Calculated properties

Task: estimate the HISS result for interstitial O near the SiO2/Si0.75Ge0.25(001) interface, with the Si0.75Ge0.25 strained to Si (located 1.9 Å inside the amorphous SiO2 layer from interface 1, coordinated by 1 Ge + 2 Si at charge +1 and by 2 Si at charge -2) (remark: one site in one model; one charge is only metastable; not converged with the cell's size; the same calculation in HSE06 missed its lab check).
Answer: transition level above valence band of Si0.75Ge0.25 (0/-2) 2.10 eV and transition level above valence band of Si0.75Ge0.25 (-1/-2) 1.65 eV